Simulation summary

Cu2HgSnTe1.5S2.5 (space group I-42m), randomly substituted solid solution
functional: r²SCAN+rVV10
energy of formation: -0.3 eV/atom

(101)-oriented ZnBeTe2 surface (space group I-42d), top layer half a layer of Te, then Zn, from the bulk band edges
functional: r²SCAN+rVV10
electron affinity: 3.5 eV

T2-MgAl2C2, N_C defect, in the growth regime where the defect forms most readily
functional: r²SCAN with HSE06 band edges
formation energy with Fermi level in mid gap: 0.85 eV

SrGeO3 (strontium germanate) (space group P2_1/c), (012) surface plane, top layer O, then 3 O
functional: DFT-r2SCAN
outer atoms move out from slab middle (O): 0.06 Å